C10H14MgN4O8 (space group P-1, #2), at 3 GPa
functional: rVV10
remark: doubtful
mean electron effective mass: 2.35 electron masses

CdCoFe14 (space group Cmmm, #65), +1.2% biaxial strain in the (001) plane
functional: DFT-r2SCAN
volume: 12.4 Å³ per atom